DFT results

Calculations on triclinic CaCrO7P2 (P-1, #2) (calculated at 300 K) with r2SCAN+U yield a phonon frequency below which 50% of the heat is carried for a grain size of 100 nm of 91 cm-1 and a phonon frequency below which 90% of the heat is carried for a grain size of 100 nm of 281 cm-1. With r2SCAN+rVV10, we obtain for monoclinic Ba3S7Sn2 (P2_1/c, #14) (calculated at 300 K) a phonon frequency below which 50% of the heat is carried for a grain size of 100 nm of 25 cm-1 and a phonon frequency below which 90% of the heat is carried for a grain size of 100 nm of 96 cm-1. Calculations on orthorhombic B2C2Mg (Pnnm, #58) (calculated at 600 K) with r2SCAN meta-GGA yield a phonon frequency below which 50% of the heat is carried for a grain size of 100 nm of 522 cm-1 and a phonon frequency below which 90% of the heat is carried for a grain size of 100 nm of 897 cm-1. With r2SCAN meta-GGA, we obtain for Na2Ti6O13 (C2/m) (at 300 K) a phonon frequency below which 50% of the heat is carried for a grain size of 100 nm of 190 cm-1 and a phonon frequency below which 90% of the heat is carried for a grain size of 100 nm of 477 cm-1. With r2SCAN+U, we obtain for kieserite-type NiSeO4·H2O (calculated at 300 K) a phonon frequency below which 50% of the heat is carried for a grain size of 100 nm of 72 cm-1 and a phonon frequency below which 90% of the heat is carried for a grain size of 100 nm of 186 cm-1. Calculations on orthorhombic BaMg2S3 (Immm, #71) (calculated at 300 K) with r2SCAN meta-GGA yield a phonon frequency below which 50% of the heat is carried for a grain size of 100 nm of 131 cm-1 and a phonon frequency below which 90% of the heat is carried for a grain size of 100 nm of 272 cm-1. Calculations on monoclinic Cl2Nd2O7Ta2 (C2/m, #12) (calculated at 600 K) with r2SCAN meta-GGA yield a phonon frequency below which 50% of the heat is carried for a grain size of 100 nm of 79 cm-1 and a phonon frequency below which 90% of the heat is carried for a grain size of 100 nm of 356 cm-1. Calculations on orthorhombic O4PdTi (Cmmm, #65) (calculated at 600 K) with r2SCAN meta-GGA yield a phonon frequency below which 50% of the heat is carried for a grain size of 100 nm of 145 cm-1 and a phonon frequency below which 90% of the heat is carried for a grain size of 100 nm of 332 cm-1. With r2SCAN meta-GGA, we obtain for Sr2BN2Cl (Pnma) (at 600 K) a phonon frequency below which 50% of the heat is carried for a grain size of 100 nm of 57 cm-1 and a phonon frequency below which 90% of the heat is carried for a grain size of 100 nm of 141 cm-1. Calculations on crednerite CuMnO2 (calculated at 600 K) with r2SCAN+U yield a phonon frequency below which 50% of the heat is carried for a grain size of 100 nm of 125 cm-1 and a phonon frequency below which 90% of the heat is carried for a grain size of 100 nm of 333 cm-1. With r2SCAN+U, we obtain for monoclinic DyNaNiO6W (P2_1, #4) (calculated at 600 K) a phonon frequency below which 50% of the heat is carried for a grain size of 100 nm of 57 cm-1 and a phonon frequency below which 90% of the heat is carried for a grain size of 100 nm of 206 cm-1. With r2SCAN meta-GGA, we obtain for chalcopyrite N2SiZn (calculated at 600 K) a phonon frequency below which 50% of the heat is carried for a grain size of 100 nm of 110 cm-1 and a phonon frequency below which 90% of the heat is carried for a grain size of 100 nm of 414 cm-1. Calculations on hexagonal F2OSeSm2 (P6_3/m, #176) (calculated at 300 K) with r2SCAN meta-GGA yield a phonon frequency below which 50% of the heat is carried for a grain size of 100 nm of 69 cm-1 and a phonon frequency below which 90% of the heat is carried for a grain size of 100 nm of 144 cm-1. With r2SCAN+rVV10, we obtain for W3MoSe6S2 (P3m1) (at 300 K) a phonon frequency below which 50% of the heat is carried for a grain size of 100 nm of 91 cm-1 and a phonon frequency below which 90% of the heat is carried for a grain size of 100 nm of 136 cm-1. With r2SCAN meta-GGA, we obtain for LaAl(BO3)2 (R-3) (at 300 K) a phonon frequency below which 50% of the heat is carried for a grain size of 100 nm of 97 cm-1 and a phonon frequency below which 90% of the heat is carried for a grain size of 100 nm of 347 cm-1. With r2SCAN meta-GGA, we obtain for CdC2O4 (P21/c) (at 300 K) a phonon frequency below which 50% of the heat is carried for a grain size of 100 nm of 61 cm-1 and a phonon frequency below which 90% of the heat is carried for a grain size of 100 nm of 138 cm-1. Calculations on tetragonal Ba3GeO5 (P4/ncc, #130) (calculated at 300 K) with r2SCAN meta-GGA yield a phonon frequency below which 50% of the heat is carried for a grain size of 100 nm of 50 cm-1 and a phonon frequency below which 90% of the heat is carried for a grain size of 100 nm of 317 cm-1. With r2SCAN meta-GGA, we obtain for tetragonal FePtSb2Zr2 (I-42d, #122) (calculated at 600 K) a phonon frequency below which 50% of the heat is carried for a grain size of 100 nm of 71 cm-1 and a phonon frequency below which 90% of the heat is carried for a grain size of 100 nm of 178 cm-1. With r2SCAN+rVV10, we obtain for monoclinic S5SeSr6 (C2/m, #12) (calculated at 300 K) a phonon frequency below which 50% of the heat is carried for a grain size of 100 nm of 74 cm-1 and a phonon frequency below which 90% of the heat is carried for a grain size of 100 nm of 135 cm-1. With r2SCAN+rVV10, we obtain for monoclinic Ge2P2S6 (Pc, #7) (calculated at 300 K) a phonon frequency below which 50% of the heat is carried for a grain size of 100 nm of 34 cm-1 and a phonon frequency below which 90% of the heat is carried for a grain size of 100 nm of 89 cm-1. With r2SCAN+U, we obtain for monoclinic CrMnO6Y2 (P2_1/c, #14) (calculated at 300 K) a phonon frequency below which 50% of the heat is carried for a grain size of 100 nm of 92 cm-1 and a phonon frequency below which 90% of the heat is carried for a grain size of 100 nm of 303 cm-1. With r2SCAN+rVV10, we obtain for orthorhombic GeS2 (Ibam, #72) (calculated at 600 K) a phonon frequency below which 50% of the heat is carried for a grain size of 100 nm of 103 cm-1 and a phonon frequency below which 90% of the heat is carried for a grain size of 100 nm of 238 cm-1. Calculations on monoclinic Cu2MgSe3SiTe (Cm, #8) (calculated at 300 K) with r2SCAN meta-GGA yield a phonon frequency below which 50% of the heat is carried for a grain size of 100 nm of 42 cm-1 and a phonon frequency below which 90% of the heat is carried for a grain size of 100 nm of 105 cm-1. With r2SCAN meta-GGA, we obtain for hexagonal Ba3O9Te2 (P6_3/mmc, #194) (calculated at 300 K) a phonon frequency below which 50% of the heat is carried for a grain size of 100 nm of 70 cm-1 and a phonon frequency below which 90% of the heat is carried for a grain size of 100 nm of 331 cm-1. Calculations on orthorhombic S4SrY2 (Pnma, #62) (calculated at 300 K) with r2SCAN meta-GGA yield a phonon frequency below which 50% of the heat is carried for a grain size of 100 nm of 65 cm-1 and a phonon frequency below which 90% of the heat is carried for a grain size of 100 nm of 160 cm-1. With r2SCAN meta-GGA, we obtain for rhombohedral AlCr3Mn2S8 (R-3m, #166) (calculated at 300 K) a phonon frequency below which 50% of the heat is carried for a grain size of 100 nm of 86 cm-1 and a phonon frequency below which 90% of the heat is carried for a grain size of 100 nm of 207 cm-1. With r2SCAN+rVV10, we obtain for ZnIn2SnAs4 (I-42m) (at 300 K) a phonon frequency below which 50% of the heat is carried for a grain size of 100 nm of 51 cm-1 and a phonon frequency below which 90% of the heat is carried for a grain size of 100 nm of 119 cm-1. Calculations on tetragonal La2O5Re (I4/m, #87) (calculated at 600 K) with r2SCAN meta-GGA yield a phonon frequency below which 50% of the heat is carried for a grain size of 100 nm of 57 cm-1 and a phonon frequency below which 90% of the heat is carried for a grain size of 100 nm of 307 cm-1. Calculations on triclinic C2LiMnO6 (P-1, #2) (calculated at 300 K) with r2SCAN+U yield a phonon frequency below which 50% of the heat is carried for a grain size of 100 nm of 115 cm-1 and a phonon frequency below which 90% of the heat is carried for a grain size of 100 nm of 262 cm-1. Calculations on tetragonal ordered Cs0.5K0.5CaSb (P4mm, #99) (calculated at 300 K) with r2SCAN+rVV10 yield a phonon frequency below which 50% of the heat is carried for a grain size of 100 nm of 52 cm-1 and a phonon frequency below which 90% of the heat is carried for a grain size of 100 nm of 196 cm-1. Calculations on orthorhombic Ba2MgSe3 (Pnma, #62) (calculated at 600 K) with r2SCAN+rVV10 yield a phonon frequency below which 50% of the heat is carried for a grain size of 100 nm of 44 cm-1 and a phonon frequency below which 90% of the heat is carried for a grain size of 100 nm of 102 cm-1. With r2SCAN meta-GGA, we obtain for rhombohedral CrGeMn2S6 (R3, #146) (calculated at 600 K) a phonon frequency below which 50% of the heat is carried for a grain size of 100 nm of 65 cm-1 and a phonon frequency below which 90% of the heat is carried for a grain size of 100 nm of 157 cm-1.